[a mean-field microkinetic model on RPBE//rev-vdW-DF2 (worse than guessing on published processes)] thermal-mode ALD Ru on Ru(10-11) (precursor: Ru(1,3-CHD)(CO)3, co-reactant: CH3OH), doses: 10 Pa for 2 s then 100 Pa for 10 s, with 5 s purges, chd: 1,3-cyclohexadiene (remark: this model missed its lab check; the precursor already loosens a ligand as it lands; the model has no sink for the precursor's carbon, so any that stays limits growth; no growth of Ru, with solid C favoured; that may be false, as this functional puts deposition too far uphill): net per-cycle Ru growth at 400 °C = 0.14 atoms/nm²